barium germanide BaGe5 (Imma)
functional: r2SCAN, from the Fermi surface
average plasma frequency ωp: 4.84 eV